Calculated properties

Compound  System  Functional  Remark  Result
amorphous SiO2 with a surface concentration of 1.4 free –OH sites/nm²  etch step (*O)2Si(OH)2 + H2O(g) → (*O)Si(OH)3 + *OH (H2O breaking the Si-O back bond; once the site has reacted with 1 H2O), scission of the 1.61 Å bond at the Si with starting Si-O bonds of 1.61, 1.63, 1.63 and 1.64 Å, in-plane cell area 1.45 nm²  RPBE//r2SCAN+rVV10  r2SCAN+rVV10 missed its lab check on barriers; one patch of a glass that a learned potential made; one site of one small amorphous model; the surface is metastable, as it has a lower form  activation energy from the adsorbed state 1.74 eV; transition state energy ETS referenced to the free reactants 1.60 eV; Ea (reverse) 1.36 eV
GaSb(110) at zero adsorbate coverage  etch step (*F)2GaF2 → the surface without it + GaF3(g) (GaF3 leaving; once the site has reacted with 3 F2), surface area of 1.58 nm² per cell  r2SCAN+rVV10  not checked against measurements; other bonds change too; the products lie above the transition state; the saddle covers only part of the step  E_act 0.49 eV; max_(i<j) (Ej − Ei) along the reaction path, including desorption 1.96 eV
Si(100)-(2×1), with one NH2 and one H on each dimer, and every NH2 on the same side of the row  etch step (*Si)2(*SiH)Si(NH2) + HF(g) + HF(g) → (*Si)2SiF(NH2) + *SiH2 + HF(g) (HF breaking the Si-Si dimer bond, with a second HF as the proton's relay), 1.18 nm² cell  RPBE//r2SCAN+rVV10  r2SCAN+rVV10 missed its lab check on barriers; a higher saddle may lie on the way; the relay never takes the proton  activation energy from the adsorbed state 1.79 eV; transition state energy ETS referenced to the free reactants 0.85 eV; reverse barrier from an intermediate 1.81 eV
β-Si3N4(0001) slab capped with 6.0 NH2/nm² and 6.0 NH/nm²  etch step (*N)2(*NH)Si(OH) + H2O(g) + H2O(g) → (*N)(*NH)Si(OH)2 + *NH + H2O(g) (H2O breaking the Si-N back bond (to *N), with a second H2O as the proton's relay), simulation cell of 1.50 nm²  HSE06-D3(BJ)//r2SCAN+rVV10  r2SCAN+rVV10 missed its lab check on barriers; a lower path may exist  activation energy from the adsorbed state 2.18 eV; transition state energy ETS referenced to the free reactants 1.16 eV; Ea,rev (from adsorbed products) 0.47 eV; ΔE_overall (maximum of later-state minus earlier-state energy, incl. desorption) 2.18 eV
HfO2(001) (monoclinic phase, bare surface)  etch step Br2(g) → Br (on 1 Hf and 1 O) + Br (on 2 Hf), with the surface's Hf-O formed, and Hf-O parted (Br2 breaking its Br-Br bond), surface area of 1.06 nm² per cell  ωB97M-V//r2SCAN+rVV10  not checked against measurements; a higher saddle may lie on the way; the saddle covers only a later part of the step; the surface is metastable, as it has a lower form  activation energy from the adsorbed state 0.10 eV; apparent activation barrier relative to the separated reactants -1.07 eV
otherwise clean Ge(001)-2×1  reaction SH* → S* + H* (decomposition of an adsorbed fragment; the group's H moves to a surface Ge atom that is two bonds from its site, and its S atom bonds to a surface Ge atom that is bonded to its site) at the two atoms of one dimer (Ge-SH and Ge-H), 2.56 nm² cell  r2SCAN+rVV10  this method missed its lab check on barriers; may be too high, as neighbouring dimers tilt alike at a saddle  E_act 1.11 eV; energy barrier of the reverse step 1.11 eV
AlN(10-10) with adsorbed OH (one per top Al) and H (one per top N)  reaction O-H* + SiH3(NiPr2) → O-SiH3* + HNiPr2 (first ligand exchange), A = 0.93 nm² per surface cell  HSE06-D3(BJ)//r2SCAN+rVV10  r2SCAN+rVV10 missed its lab check on barriers; the saddle may be that of another motion  activation energy from the adsorbed state 0.60 eV; relative energy of the transition state (zero = separated reactants) -0.10 eV; Ea,rev (from adsorbed products) 1.40 eV; ΔE‡_overall, largest rise from any state to a subsequent one, desorption step included 0.66 eV
hydroxylated anatase TiO2(001) with 4.7 terminal OH/nm²  reaction O-H* + Ti(C5Me5)(OMe)3 → O-Ti(OMe)3* + C5Me5H (first ligand exchange), A = 1.28 nm² per surface cell  HSE06-D3(BJ)//r2SCAN+rVV10  r2SCAN+rVV10 missed its lab check on barriers; a barrierless path may exist; a lower path may exist  activation energy from the adsorbed state 1.63 eV; relative energy of the transition state (zero = separated reactants) 0.13 eV; Ea,rev (from adsorbed products) 0.71 eV; ΔE‡_overall, largest rise from any state to a subsequent one, desorption step included 1.63 eV